[r2SCAN on r2SCAN+rVV10 geometries] amorphous InGaZnO4 with a surface OH density of 6.9 nm⁻², surface O atom (bonded to H and 2 Zn, and to Mg of the adsorbate; 1.8 Å below the adsorbate-free surface's top heavy atom) beside the adsorbed product of the step O-H* + O-Mg(C5H5)* → (O)2Mg* + CpH (earlier: MgCp2 binds at O-H and loses Cp as CpH), coverage 0.86 per nm² (remark: one small patch, and a learned potential made the glass; the surface is metastable, as it has a lower form; the product may have lower forms): Bader charge on O in the ground state = -1.30 e, Bader atomic charge q(O) in the core-hole final state, hole charge counted = -0.99 e